LAK gives Ba4Hf3PbO12 in P4/mmm an average volume per atom of 15.1 Å3/atom.